Computed values

1. LiIn3P2Se2 in P-4m2: PBEsol wavenumber of the lowest-lying optical phonon at the Brillouin zone centre (negative if imaginary) 46.66 1/cm
2. CuYOTe in #129, 5 GPa: PET-OMat-S (machine-learned potential) (remark: without LO-TO splitting) top zone-centre optical mode 503 1/cm